Calculated properties

## ordered Hf0.75Zr0.25Se0.75Te1.25 in P3m1, at 3 GPa
r²SCAN+D3(BJ) results
unit cell dimension a: 3.816 Å
lattice parameter c: 25.14 Å
ρ: 7.863 g/cc
average nearest-neighbour interatomic distance: 2.752 Å
smallest first-neighbour distance of tellurium: 2.837 Å
maximum first-shell bond length around tellurium: 2.885 Å

## Rb2MnBr4 in Fmmm, -1% strain applied along the [001] axis
HSE06 results
net spin moment: 0.0 μB/atom

## ordered Cs0.5Rb1.5PbSn in Pm
GGA-PBEsol results
mean bond length between the Pb site and its 2 nearest neighbours: 2.998 Å

## CsCl-type lanthanum phosphide
HSE06 results
remark: doubtful
⟨vF⟩: 5.001 10⁵ m/s